Computed values

C$_{7}$H$_{8}$ClNOZn (space group P2$_{1}$2$_{1}$2$_{1}$, orthorhombic) was studied in r2SCAN+rVV10, where its H–C nearest-neighbor distance equals 1.08 Å, its N–C nearest-neighbor distance equals 1.34 Å, its C–O nearest-neighbor distance equals 1.40 Å, its Zn–O nearest-neighbor distance equals 1.94 Å and its Zn–Cl nearest-neighbor distance equals 2.20 Å.

Within DFT-r2SCAN, Ra4ScWReO12 (space group R3m) is found to have a mean Bader charge on radium atoms of 1.66 e, a mean Bader charge on scandium atoms of 2.10 e, a mean Bader charge on tungsten atoms of 3.07 e, a mean Bader charge on rhenium atoms of 3.06 e and a mean Bader charge on oxygen atoms of -1.24 e.

Within DFT-r2SCAN, WMo11 (space group Immm) is found to have a n(W 5d) per atom summed over filled states of 4.8, a normalized first moment of the occupied W 5d projected density of states about E$_{F}$ of -3.08 eV, a n(Mo 4d) per atom summed over filled states of 5.1 and a normalized first moment of the occupied Mo 4d projected density of states about E$_{F}$ of -3.00 eV.

Hf$_{2}$Ni$_{2}$InSb (space group I$\bar{4}$2d, tetragonal) was studied in DFT-r2SCAN, where its elastic stiffness C11 equals 259 GPa, its elastic stiffness C12 equals 74.5 GPa, its elastic stiffness C13 equals 75.2 GPa, its elastic stiffness C33 equals 255 GPa, its elastic stiffness C44 equals 77.3 GPa and its elastic stiffness C66 equals 77.5 GPa.

Within r2SCAN+rVV10, Ba6S5F (space group C2/m) is found to have a Ba–F nearest-neighbor distance of 3.10 Å and a Ba–S nearest-neighbor distance of 3.13 Å.

ordered YCu$_{2}$In$_{0.5}$Ga$_{1.5}$ (space group P$\bar{4}$m2, tetragonal) was studied in DFT-r2SCAN, where its spectral width of the hyperbolic regime equals 0.00 eV and its mean imaginary part of the interband dielectric function from 800 to 2500 nm equals 29.

Within r2SCAN shifted to the HSE06 gap, BaY2Si2S8 (space group Cc) is found to have a static index of refraction (electronic only) of 2.28, a high-frequency dielectric constant of 5.19, a real refractive index (589 nm) of 2.37, a long-wavelength Δn of 0.055, a birefringence value (Δn) at λ = 589 nm of 0.061 and an Abbe number of 19.

Rb(O2)3 (space group C2/c) was studied in DFT-r2SCAN, where its mean atomic volume equals 15.3 Å^3/atom.

Cu$_{3}$Mn$_{3}$Se$_{8}$ (space group R$\bar{3}$m, rhombohedral) was studied in DFT-r2SCAN, where its n(Cu 3d) per atom summed over filled states equals 9.6, its normalized first moment of the occupied Cu 3d projected density of states about E$_{F}$ equals -2.74 eV, its n(Mn 3d) per atom summed over filled states equals 5.3, its normalized first moment of the occupied Mn 3d projected density of states about E$_{F}$ equals -3.54 eV, its n(Se 4p) per atom summed over filled states equals 4.7 and its normalized first moment of the occupied Se 4p projected density of states about E$_{F}$ equals -3.39 eV.

Within DFT-r2SCAN, Ca$_{5}$GaAl$_{2}$ (space group I4/mcm, tetragonal) is found to have a maximum ρλ over the transport axes of 38.2 ×10⁻¹⁶ Ω m² and a degree of spin polarization of the current of 14 %.

Within DFT-r2SCAN, Li$_{2}$SnS$_{3}$ (space group C2/c, monoclinic) is found to have a bulk modulus B$_{0}$ of 46 GPa.

LaPd2Bi2 (space group P4/nmm) was studied in r2SCAN+rVV10, where its n(Bi 6s) per atom summed over filled states equals 1.7, its normalized first moment of the occupied Bi 6s projected density of states about E$_{F}$ equals -11.42 eV, its n(Bi 6p) per atom summed over filled states equals 3.4 and its normalized first moment of the occupied Bi 6p projected density of states about E$_{F}$ equals -3.35 eV.